DFT results

| crystal | space group | system | method | remark | volume [Å³/atom] |
|---|---|---|---|---|---|
| VHf3S4Te4 | P3m1 | - | r2SCAN+rVV10 | - | 26 |
| orthorhombic Hf2PdC | Cmcm | - | HSE06 hybrid DFT | - | 16 |
| Zr5Al3 | I4/mcm | - | r2SCAN meta-GGA | - | 21 |
| tetragonal SrMnZnP | P4/nmm | - | HISS | doubtful | 24 |
| Rb2LaYO4 | P2/m | - | mBEEF | - | 19 |
| rhombohedral Zr2PbB | R-3m | - | r2SCAN+rVV10 | - | 20 |
| CaCoS2O8 | C2/m | - | DFT (PBEsol) | - | 12 |
| monoclinic Ge2SnSSe2 | C2 | 56% unlike-species pairs, C2 ordering | DFT (PBEsol) | doubtful: it relaxed to a cell whose proportions differ from the given one's by over 8% | 23 |